Simulation summary

* amorphous In-Zn mixed oxide with a molar In-to-Zn ratio of 5:1, In atom (bonded to 5 O; 2.86 Å from the defect) at an O vacancy holding two H (charge +2; as one H on metal and a hydroxyl; the missing O was bonded to 3 In; nearest metals In at 1.9 Å, In at 2.2 Å, In at 2.7 Å, In at 3.1 Å and In at 3.3 Å): HSE06 on r²SCAN geometries (remark: such values missed their lab check, which had only other elements; a learned potential made the glass) ¹¹⁵In quadrupolar coupling constant C_Q -114 MHz
* amorphous In-Ga mixed oxide with a molar In-to-Ga ratio of 1:1, In atom (bonded to 5 O at 2.09 to 2.18 Å), defect-free, quenched sample 6: LAK on r²SCAN geometries (remark: such values missed their lab check, which had only other elements; a learned potential made the glass) ¹¹⁵In quadrupolar coupling constant C_Q -118 MHz
* amorphous In-Zn oxide (In:Zn = 1:2), In atom (bonded to 6 O; 3.40 Å from the defect) at an O vacancy holding one H (charge -1; as H on metal; the missing O was bonded to 4 Zn; nearest metals Zn at 1.6 Å, Zn at 1.6 Å, Zn at 1.8 Å, Zn at 2.1 Å and Zn at 3.3 Å): r2SCAN meta-GGA (remark: such values missed their lab check, which had only other elements; a learned potential made the glass; it may ionize in a larger cell; metals trap two of the electrons, and in HSE06 such forms are almost never as stable as charge +1) ¹¹⁵In quadrupolar coupling constant C_Q -62 MHz, EFG tensor asymmetry 0.35
* amorphous In-Ga-Zn oxide (In:Ga:Zn = 2:1:3), In atom (bonded to 5 O; 2.97 Å from the defect) at interstitial H (charge +1; as a hydroxyl; nearest metals Ga at 2.2 Å, Zn at 2.4 Å, Zn at 2.6 Å, Ga at 2.9 Å and In at 2.9 Å): LAK on r²SCAN geometries (remark: such values missed their lab check, which had only other elements; a learned potential made the glass) ¹¹⁵In quadrupolar coupling constant C_Q 171 MHz
* amorphous In-Ga mixed oxide with a molar In-to-Ga ratio of 1:2, In atom (bonded to 6 O; 3.98 Å from the defect) at an O vacancy holding one H (charge -1; as H on metal; the missing O was bonded to 1 In and 2 Ga; nearest metals Ga at 1.7 Å, Ga at 1.9 Å, In at 2.2 Å, In at 3.2 Å and Ga at 3.5 Å): HSE06 on r²SCAN geometries (remark: such values missed their lab check, which had only other elements; a learned potential made the glass; the structure isn't a minimum in HSE06; metals trap two of the electrons, and in HSE06 such forms are almost never as stable as charge +1) ¹¹⁵In quadrupolar coupling constant C_Q -162 MHz
* a-InGaZnO (In:Ga:Zn = 2:1:2), In atom (bonded to 4 O at 2.00 to 2.10 Å) (the higher in coupling of 2 such), defect-free, quenched sample 6: LAK on r²SCAN geometries (remark: such values missed their lab check, which had only other elements; a learned potential made the glass) ¹¹⁵In quadrupolar coupling constant C_Q 239 MHz
* amorphous In-Ga-Zn oxide (In:Ga:Zn = 10:1:1), In atom (bonded to 6 O; to 5 O without the defect; 2.71 Å from the defect) at interstitial H (charge -1; as a hydroxyl; nearest metals In at 2.5 Å, In at 2.6 Å, In at 2.7 Å, In at 2.7 Å and In at 3.0 Å): HSE06 on r²SCAN geometries (remark: such values missed their lab check, which had only other elements; a learned potential made the glass; it may ionize in a larger cell; metals trap two of the electrons, and in HSE06 such forms are almost never as stable as charge +1; includes a lasting rearrangement of the glass) ¹¹⁵In quadrupolar coupling constant C_Q 179 MHz
* a-InGaZnO (In:Ga:Zn = 3:2:1), In atom (bonded to 5 O; to 6 O without the defect; 2.17 Å from the defect) at an O vacancy (charge 0; the missing O was bonded to 2 In, 1 Ga and 1 Zn; nearest metals Zn at 1.5 Å, Ga at 1.7 Å, In at 2.2 Å, In at 2.7 Å and In at 3.2 Å): r2SCAN meta-GGA (remark: such values missed their lab check, which had only other elements; a learned potential made the glass) ¹¹⁵In quadrupolar coupling constant C_Q 217 MHz, EFG tensor asymmetry 0.26